DFT results

1. 1T-SiTe2 in P-3m1, +2.4% uniaxial strain along [1-100]: r²SCAN+D3(BJ) mean lateral strain ε_lat -0.812 %
2. rhombohedral BiAlO3 in R3c, -1.2% uniaxial strain along [11-20]: DFT-HSE06 mean lateral strain ε_lat 0.388 %
3. MgHg5SeTe5 in P3m1, -2.25% uniaxial strain along [1-100]: DFT-r2SCAN mean lateral strain ε_lat 0.797 %
4. HgZn5S5Se in P3m1, -0.8% uniaxial strain along [0001]: DFT-HSE06 mean lateral strain ε_lat 0.216 %